Task: estimate the r2SCAN meta-GGA result for Ba2LaTaO6 in #12 (+0.5% uniaxial strain along [100]).
Answer: d_max from La to its first coordination shell 2.397 angstrom and average lateral strain -0.146 %

Q: What does HSE06 hybrid DFT give for La3TiO4Cl5 in #62 (-2% biaxial strain in the (100) plane)?
A: The d_max from La to its first coordination shell is 2.276 angstrom and the out-of-plane strain normal to (100) is 2.173 %.

Task: estimate the HSE06 hybrid DFT result for LaScO2Se in #63 (+1.2% uniaxial strain along [100]).
Answer: d_max from La to its first coordination shell 2.405 angstrom and average lateral strain -0.288 %

Task: estimate the r2SCAN meta-GGA result for La4IrSeS2 in #10 (-2.4% uniaxial strain along [001]).
Answer: d_max from La to its first coordination shell 3.085 angstrom and average lateral strain 0.696 %

Task: estimate the r2SCAN meta-GGA result for La2Pd2Ag in #65 (-3% biaxial strain in the (001) plane).
Answer: d_max from La to its first coordination shell 3.427 angstrom and out-of-plane strain normal to (001) 3.026 %

Task: estimate the r2SCAN meta-GGA result for La3FeAl2O9 in #65 (+1.6% uniaxial strain along [010]).
Answer: d_max from La to its first coordination shell 2.809 angstrom and average lateral strain -0.362 %

Q: What does HSE06 hybrid DFT give for LaYO3 in #74 (-2% biaxial strain in the (100) plane)?
A: The d_max from La to its first coordination shell is 2.449 angstrom and the out-of-plane strain normal to (100) is 1.660 %.

Task: estimate the r2SCAN meta-GGA result for La2FeRhGe4 in Amm2 (+1.5% biaxial strain in the (010) plane).
Answer: d_max from La to its first coordination shell 3.763 angstrom and out-of-plane strain normal to (010) -1.143 %

Task: estimate the HSE06 hybrid DFT result for LiLa2NbO6 in #14 (-1.2% biaxial strain in the (001) plane).
Answer: d_max from La to its first coordination shell 2.868 angstrom and out-of-plane strain normal to (001) 1.244 %

Task: estimate the r2SCAN meta-GGA result for La4Pd3Rh in #2 (-2% biaxial strain in the (001) plane).
Answer: d_max from La to its first coordination shell 3.405 angstrom and out-of-plane strain normal to (001) 2.593 %

Task: estimate the DFT (PBEsol) result for LaCoO3 in #74.
Answer: d_max from La to its first coordination shell 2.492 angstrom

Q: What does r2SCAN meta-GGA give for La3B2C2N2 in #12 (-0.5% biaxial strain in the (100) plane)?
A: The d_max from La to its first coordination shell is 2.863 angstrom and the out-of-plane strain normal to (100) is 0.259 %.

Task: estimate the DFT (PBEsol) result for La4Rh2Cu3Au in #8 (-1% biaxial strain in the (001) plane).
Answer: d_max from La to its first coordination shell 3.355 angstrom and out-of-plane strain normal to (001) 1.231 %

Q: What does r2SCAN meta-GGA give for La3Pd4Cu4 in #71 (+1.5% uniaxial strain along [100])?
A: The d_max from La to its first coordination shell is 3.201 angstrom and the average lateral strain is -0.578 %.

Q: What does r2SCAN meta-GGA give for LaGaAsBi in #20?
A: The d_max from La to its first coordination shell is 3.510 angstrom.

Task: estimate the r2SCAN meta-GGA result for La2CuO4 in #64 (-1.5% biaxial strain in the (001) plane).
Answer: d_max from La to its first coordination shell 2.697 angstrom and out-of-plane strain normal to (001) 1.868 %

Q: What does r2SCAN meta-GGA give for Mg2La3Sn in #65 (-1.2% uniaxial strain along [010])?
A: The d_max from La to its first coordination shell is 3.907 angstrom and the average lateral strain is 0.313 %.

Task: estimate the r2SCAN meta-GGA result for double perovskite LiLa2RuO6 (-1.2% biaxial strain in the (001) plane).
Answer: d_max from La to its first coordination shell 2.759 angstrom and out-of-plane strain normal to (001) 0.953 %